Simulation summary

compound  space group  theory  remark  formation energy referenced to the Imm2 phases of GaIn$_2$N$_3$ and GaSc$_2$N$_3$ [meV/atom]
GaScInN$_3$  #9  vdW-DF-cx  doubtful: it includes the strain energy of another functional's geometry  -5.520